- H-terminated Si(111) (one H per surface Si atom), etch step (*Si)3Si• + CF3I(g) → (*Si)3SiI + CF3(g) (the dangling bond taking I from CF3I), supercell cross-section 1.15 nm²: r²SCAN+rVV10 (remark: its k-points omit Γ, so the gap may be too wide) highest occupied level of the slab (before the step, relative to vacuum) -5.06 eV, lowest unoccupied level of the slab (before the step, relative to vacuum) -3.96 eV, highest occupied level of the slab (after the step, with any gaseous product gone, relative to vacuum) -5.22 eV
- amorphous oxide with a metal composition of In:Ga:Zn = 1:1:4, Zn atom (bonded to 4 O; 3.05 Å from the defect) at an O vacancy holding one H (charge +1; as H on metal; the missing O was bonded to 1 In and 2 Zn; nearest metals Zn at 1.8 Å, In at 2.0 Å, Zn at 3.0 Å, Zn at 3.1 Å and Ga at 3.1 Å): HSE06 on r²SCAN geometries (remark: such values missed their lab check; a learned potential made the glass) quadrupole coupling C_Q of ⁶⁷Zn 29.8 MHz
- ZrN in No. 225, unsupported (111) film with a thickness of 0.4 nm, made, 3 atomic layers, Zr-terminated on both sides, T = 300 K, transport along [10-1]: r2SCAN meta-GGA (remark: not checked against measurements; magnetic here, unlike the bulk, perhaps spuriously) ballistic conductance per width 5.44 G₀/nm, ballistic conductance per cross-sectional area 1.06 ×10¹⁵ S/m², ratio to the bulk's ballistic conductance per area 0.941, ratio to the bulk's conductivity (at the same constant relaxation time) 0.501, share of the ballistic conductance in the majority spin channel 31 %
- bare Cu(111) as against amorphous SiO$_2$ with 4.1 × 10¹⁴ OH/cm², initial uptake of tetrakis(dimethylamido)zirconium with no inhibitor, under 10 Pa of precursor: transition-state theory on rev-vdW-DF2//r²SCAN+rVV10 (no better than guessing on published processes) (remark: this method missed its lab check on sticking probabilities; first steps on ideal surfaces, not a film's selectivity; one patch of a glass that a learned potential made; the slab has a lower form; this approach missed its lab check on selectivity; uptake on Cu(111) may be too high; uptake on SiO2 may be too high) log10 of the uptake rate on Cu(111) over that on SiO2 (150 °C) -0.1, log10 of the uptake rate on Cu(111) over that on SiO2 (250 °C) -1.1, log10 of the uptake rate on Cu(111) over that on SiO2 (350 °C) -2.2
- amorphous oxide with a metal composition of In:Ga:Zn = 1:3:6, Zn atom (bonded to 4 O; 3.10 Å from the defect) at an O vacancy holding two H (charge +2; as one H on metal and a hydroxyl; the missing O was bonded to 1 Ga and 3 Zn; nearest metals Ga at 1.8 Å, Zn at 2.1 Å, Zn at 2.3 Å, Zn at 2.8 Å and Zn at 3.3 Å): LAK on r²SCAN geometries (remark: such values missed their lab check; a learned potential made the glass; the structure isn't a minimum in HSE06) quadrupole coupling C_Q of ⁶⁷Zn 33.6 MHz
- low quartz (SiO$_2$), nearest-neighbor $\mathrm{V_{Si}}$–$\mathrm{Li_{i}}$ pair, charge -2, spin 1/2, about C1 symmetry, nucleus: Li with 4 O at 1.79 to 1.89 Å, part of the defect, 1.89 Å from the atom with the most spin: HSE06 hybrid DFT (remark: HSE06, which gave the structure, may spread the hole too far) isotropic ⁷Li hyperfine coupling a -4.71 MHz, axial ⁷Li hyperfine coupling b (A∥ = a + 2b) 2.33 MHz, quadrupole coupling eQVzz/h of ⁷Li -0.24 MHz, field-gradient asymmetry η 0.80, net spin on the atom (in its Voronoi cell) -0.005 electrons, net s spin on the atom (in its PAW sphere) -0.001 electrons
- interstitial Ru atom in amorphous hydrogenated silicon carbonitride, a-SiCN:H, containing 21 at.% H, ensemble mean over amorphous models, lowest-energy site in each: r2SCAN meta-GGA (remark: not checked against measurements; the glass is a bond-switching model; the guest binds to a flaw of the glass in some cells) transition level above valence band (+1/0) 0.15 eV, transition level above valence band (0/-1) 1.87 eV
- Ru(0001)-(2×2) with 0.25 ML of O in hcp sites, Cl atom (bonded to 3 Ru of the surface; one of 2 alike) of reacted GeCl4 (split into Cl2Ge (on O and Ru) and 2 × Cl (on Ru)), at a coverage of 0.99/nm²: RPBE ΔSCF on r²SCAN+rVV10 geometries (remark: its lab check passed, but had no case like this; other products may be lower) core-level Cl 2p3/2 binding energy (from the Fermi level, calibrated to one measured line) 198.52 eV
- amorphous In-Zn oxide (In:Zn = 1:3), Zn atom (bonded to 4 O; 3.61 Å from the defect) at an O vacancy (charge 0; the missing O was bonded to 1 In and 3 Zn; nearest metals Zn at 1.4 Å, Zn at 1.8 Å, In at 2.0 Å, Zn at 2.5 Å and Zn at 3.1 Å): HSE06 on r²SCAN geometries (remark: such values missed their lab check; a learned potential made the glass; the structure isn't a minimum in HSE06; the sign means little, as η is near 1) quadrupole coupling C_Q of ⁶⁷Zn 19.5 MHz
- bare TiN(100), reaction [CH3O]* + Ru(dmbd)(CO)3 → [CH3O]Ru(dmbd)(CO)2* + CO (Ru(dmbd)(CO)3 = tricarbonyl(2,3-dimethylbutadiene)ruthenium) at a full inhibitor layer of trimethoxy(propyl)silane (bound by Si(nPr)(OMe)3 → SiC5H13O2* + CH3O*; 1.7 per nm²), less one molecule per cell,, 1.78 nm² cell, gas at 10 Pa: transition-state theory on optB88-vdW//r²SCAN+rVV10 (remark: not checked against measurements; a spectator ligand has slipped on or left its metal; from a constrained structure, not a true saddle; its electronic state is in doubt; the constraint may raise the top; with estimated vibrations) log10 of the net rate per site in s⁻¹, ignoring competing reactions (150 °C) -16.6, log10 of the net rate per site in s⁻¹, ignoring competing reactions (250 °C) -12.0, log10 of the net rate per site in s⁻¹, ignoring competing reactions (350 °C) -10.6
- amorphous In-Ga-Zn oxide (In:Ga:Zn = 3:1:2), Zn atom (neighbours O at 1.90, 1.99 and 2.09 Å; H at 1.65 Å; nearest metal Zn at 2.77 Å; 1.65 Å from the defect) at an O vacancy holding one H (charge +1; as H on metal; the missing O was bonded to 1 In, 1 Ga and 2 Zn; nearest metals Zn at 2.0 Å, Zn at 2.0 Å, In at 2.5 Å, Ga at 2.9 Å and Ga at 3.2 Å): r2SCAN meta-GGA (remark: not checked against measurements; a learned potential made the glass; without the cell's charged background, about 0.2 eV higher per unit of positive charge; with the core hole its sign may differ) initial-state Zn 1s binding-energy shift (relative to its element's mean in the defect-free film) 0.53 eV, initial-state Zn 1s binding-energy shift (relative to the same atom without the defect) 0.49 eV
- Mo(110)/a-SiO$_2$/Mo(110) MIM structure with 1.8 added oxygen atoms per nm², Si atom (bonded to 3 O at 1.66 to 1.72 Å and 1 Mo at 2.63 Å; 2.3 Å into the amorphous SiO2 from the electrode's outer plane) in a stack: r²SCAN ΔSCF (remark: atoms' shifts narrowly missed their lab check; one small model of the interface; the stack has a lower, rebuilt form; the oxide's binding energies are probably too high) core-level Si 2p binding energy (from the Fermi level, calibrated to one measured line) 102.03 eV